Calculated properties

1. WTeMo2O12 (Cm), -1.5% biaxial strain in the (001) plane, other dimensions held: GLLB-SC theoretical band gap 2.66 eV
2. Ir$_{2}$Ni$_{6}$GeSi$_{3}$ (Pm, no. 6): AM05 theoretical band gap 0.00 eV
3. Al2CS (R3m), -3.6% biaxial strain in the (0001) plane: PBE theoretical band gap 0.65 eV
4. Ba2NiWSe6 (Fm-3m): r2SCAN theoretical band gap 0.00 eV